## the gas-phase dissociative electron attachment e⁻ + WCp2H → WCpH⁻ + Cp
B2GP-PLYP-D3(BJ)//ωB97X-D3(BJ) results
remark: not checked against measurements
thermochemical onset at 0 K: 4.73 eV

## amorphous InGaZnO₄ quenched at 270 K/ps, Zn atom (bonded to 5 O at 1.97 to 2.28 Å), quenched structure 7, no defects
r2SCAN with semicore states results
remark: such values missed their lab check; a learned potential made the glass
⁶⁷Zn NQCC (C_Q): -16.3 MHz

## gas-phase dissociation AsMe2 → AsMe + CH3
ωB97M-V//ωB97X-D3(BJ) results
remark: not checked against measurements
dissociation energy at 0 K: 2.56 eV

## Mo(110) with half a monolayer of O adsorbed at three-fold hollows in a (2×1) pattern, surface Mo atom (bonded to 2 O and 10 Mo, and to O of the adsorbate; 1.1 Å below the adsorbate-free surface's top heavy atom) beside intact adsorbed EtOH, surface concentration Γ = 0.89 nm⁻²
RPBE ΔSCF on r2SCAN+rVV10 geometries results
binding energy Eb of the molybdenum 3d5/2 level with respect to the Fermi energy after calibration to one experimental line: 228.32 eV
Mo 3d5/2 CLS relative to the substrate component: 0.43 eV

## amorphous In-Ga-Zn oxide (In:Ga:Zn = 2:2:1), O atom (bonded to 3 In and 1 Ga; 3.38 Å from the defect) at interstitial H (charge -1; as H on metal; nearest metals Zn at 1.9 Å, In at 1.9 Å, In at 2.1 Å, In at 3.2 Å and In at 3.3 Å)
HSE06 on r2SCAN geometries results
remark: such values missed their lab check; a learned potential made the glass; usually not the lowest form at this charge
C_Q(¹⁷O): -1.42 MHz

## (111) surface of CdF₂, reaction Cd* + F* + CH4(g) → Cd(CH3)* + HF(g) at a top Cd atom (originally bonded to 7 F), 1.50 nm^2 surface supercell
RPBE//r2SCAN+rVV10 results
remark: not checked against measurements; a state may be metastable
ligand-uptake reaction energy: 2.04 eV

## NH₄⁺-assisted Ge–Si cleavage by aqueous HF₂⁻ in the Ge(SiH₃)(OH)₂-SiH₃ model of SiGe, reactants plus 3 explicit H2O, preformed etchant complex conc. 1 M, associative mechanism
LC-ωPBE-D3(BJ)/SMD//B3LYP-D4 results
remark: this method missed its lab check; the change with temperature is unreliable; ωB97M-V's barriers for Ge and SiGe are far above those from measured etch rates
log10(k_Eyring/s⁻¹) per bond at 80 °C with 1 mol/L pre-associated etchant: -10.6

## (001) face of silicon (2×1 structure, rest of the surface covered with Cl), band of the Se-H stretch of SeH bonded to Si (one mode per cell) at the reacting site after the step H2Se(g) → SeH* + H* (at the two atoms of one dimer (bare Si and bare Si)), supercell cross-section 2.4 nm²
PBEsol results
remark: the product may have lower forms
⟨d⟩ of the stretching bonds: 1.491 Å